Computed values

Q: What does derived from Berry phases for the Born charges (r2SCAN+U) give for Ho$_3$WO$_7$ in C222$_1$, orthorhombic?
A: The maximum principal value of the tungsten Born effective charge tensor is 7.20 e.